Calculated properties

Within PET-OMat-S (machine-learned potential), trigonal InGa2N2As in P3m1 (at 6 GPa) is found to have a volume of 15.4 Å³/atom.

tetragonal HfZrO4 in I4_1/a (uniaxially strained by +0.5% along [001]) was studied in r2SCAN, where its volume equals 11.2 Å³/atom.

Within PBE, trigonal Cd4Se3Te in P3m1 (ε_biax = -1.2% in the (0001) plane) is found to have a volume of 30.9 Å³/atom.

Within MACE-MPA-0 (machine-learned potential), monoclinic Mo2CoNiSi8 in P2/m (at 12 GPa) is found to have a volume of 13.2 Å³/atom.